Calculated properties

formula	space group	system	theory	remark	isotropic component of the ⁹¹Zr hyperfine tensor [MHz]
monoclinic ZrO2	-	Ga–Ta complex (Ga_{Zr}–Ta_{Zr}), charge -1, spin 1/2, about C1 symmetry, nucleus: Zr with 7 O at 2.04 to 2.28 Å, 3.42 Å from the atom with the most spin	DD-PBE0 on HSE06 geometries	hardly checked against measurements for such a metal; the isotropic part is numerically unsure by about 3 MHz; the isotropic part lacks core polarization	-12.4
ordered Hf0.5Zr0.5O2	Pc	Al–Ta complex (Al_{Zr}–Ta_{Hf}), polar orthorhombic phase, Hf and Zr in alternate (001) planes, charge -1, spin 1/2, about C1 symmetry, nucleus: Zr with 7 O at 2.05 to 2.31 Å, 3.43 Å from the atom with the most spin	PBEsol on HSE06 geometries	hardly checked against measurements for such a metal; the isotropic part is numerically unsure by about 3 MHz; the isotropic part lacks core polarization	-2.00